DFT results

Ir3Co3Al2 (P-6m2) | GGA-PBEsol | DOS near E_F (about ±0.4 eV) 1.238 states/eV per atom | electron spin polarization in an energy window around E_F -37.87 % | maximum site-projected spin moment 1.297 μ_B
K2PtCl6-type Rb2TiCl6 (111), t_film = 5.9 Å | GGA-PBE | IP 6.78 eV
orthorhombic PdS2 (#61), neutral vacant palladium site, S-rich case, periodic cell with 24 atoms | PET-MAD-S 1.6 (machine-learned potential) (remark: doubtful: it relaxed to a cell whose proportions differ from the given one's by over 8%) | E_form 1.14 eV
tetragonal Zr3Si (#86) | r²SCAN+D3(BJ) | E_form -0.63 eV atom⁻¹ [measured: formation enthalpy = -52 kcal/mol (single crystal, 298.15 K)]
monoclinic ordered Ga0.75Al0.25As (010) (#8), t_film = 6.1 Å | PBE+D3(BJ) (remark: doubtful: it includes the strain energy of another functional's geometry) | surface energy γ 0.90 J/m2
orthorhombic TiGeSi (#43) | MS2 | DOS near E_F (about ±0.2 eV) 0.344 states/eV per atom
hexagonal ordered W0.5Mo0.5Se2 (#187), neutral native selenium interstitial, 24-site supercell, all Δμ = 0 relative to the elemental phases | rev-vdW-DF2 | E_form 3.79 eV
NiSi, (010)-oriented slab, approximately 8 Å thick, with Co on the outermost Ni sites | GGA-PBEsol | net spin moment 0.06 μ_B/atom